DFT results

BaF22Nb2Xe5 in Fmmm / DFT-r2SCAN (remark: elastically unstable) / elastic constant (C11): 21.8 GPa / elastic constant (C12): 12.8 GPa / elastic constant (C13): 15.0 GPa / elastic constant (C22): 25.6 GPa / elastic constant (C23): 11.4 GPa / elastic constant (C33): 35.7 GPa
AlCa2MnS5 in Cmc21 / DFT-r2SCAN / elastic constant (C11): 128 GPa / elastic constant (C12): 32.3 GPa / elastic constant (C13): 27.9 GPa / elastic constant (C22): 66.1 GPa / elastic constant (C23): 41.3 GPa / elastic constant (C33): 74.5 GPa
honeycomb sodium iridate / DFT-r2SCAN / elastic constant (C46): 14.6 GPa
La4O7Rh in C2/m / DFT-r2SCAN / elastic constant (C11): 235 GPa / elastic constant (C12): 122 GPa / elastic constant (C13): 87.2 GPa / elastic constant (C22): 268 GPa / elastic constant (C23): 71.4 GPa / elastic constant (C33): 145 GPa
K2PbO2 in P-1 / DFT-r2SCAN / elastic constant (C44): 12.1 GPa / elastic constant (C55): 15.8 GPa / elastic constant (C66): 13.5 GPa / elastic constant (C14): -1.5 GPa / elastic constant (C15): 1.5 GPa / elastic constant (C16): -2.2 GPa
Hf7S12 in P-1 / DFT-r2SCAN / elastic constant (C45): -0.7 GPa / elastic constant (C46): 0.0 GPa / elastic constant (C56): -0.4 GPa
AlAu4Mg in C2/m / DFT-r2SCAN / elastic constant (C46): -1.0 GPa
Ca2Ge2NNi2 in C2/m / DFT-r2SCAN / elastic constant (C11): 118 GPa / elastic constant (C12): 42.3 GPa / elastic constant (C13): 59.9 GPa / elastic constant (C22): 133 GPa / elastic constant (C23): 82.7 GPa / elastic constant (C33): 129 GPa
PtS4Sn in C2/m / r2SCAN+rVV10 / elastic constant (C11): 37.6 GPa / elastic constant (C12): 17.9 GPa / elastic constant (C13): 19.3 GPa / elastic constant (C22): 171 GPa / elastic constant (C23): 40.1 GPa / elastic constant (C33): 157 GPa
InCl (indium monochloride) in Cmcm / r2SCAN+rVV10 / elastic constant (C11): 24.4 GPa / elastic constant (C12): 14.0 GPa / elastic constant (C13): 22.0 GPa / elastic constant (C22): 29.6 GPa / elastic constant (C23): 15.2 GPa / elastic constant (C33): 33.8 GPa
AuMgMnPd in F-43m / DFT-r2SCAN / elastic constant (C11): 131 GPa / elastic constant (C12): 106 GPa / elastic constant (C44): 71.5 GPa
S14Si2Y6Zn in P3 / DFT-r2SCAN / elastic constant (C11): 123 GPa / elastic constant (C12): 45.3 GPa / elastic constant (C13): 58.2 GPa / elastic constant (C33): 79.4 GPa / elastic constant (C44): 44.1 GPa / elastic constant (C14): 2.9 GPa
Ag4Ba2MgSn3 in P-4m2 / DFT-r2SCAN / elastic constant (C11): 92.2 GPa / elastic constant (C12): 18.6 GPa / elastic constant (C13): 42.3 GPa / elastic constant (C33): 73.0 GPa / elastic constant (C44): 21.9 GPa / elastic constant (C66): 16.3 GPa
Cu2Te3Ti in C2/m / DFT-r2SCAN / elastic constant (C46): 0.4 GPa
Zr6GaTe in I4/mmm / DFT-r2SCAN / elastic constant (C11): 188 GPa / elastic constant (C12): 58.5 GPa / elastic constant (C13): 73.4 GPa / elastic constant (C33): 150 GPa / elastic constant (C44): 63.8 GPa / elastic constant (C66): 10.4 GPa
InAlSb2 in R3m / r2SCAN+rVV10 / elastic constant (C11): 91.4 GPa / elastic constant (C12): 33.1 GPa / elastic constant (C13): 28.3 GPa / elastic constant (C33): 98.4 GPa / elastic constant (C44): 23.7 GPa / elastic constant (C14): -7.8 GPa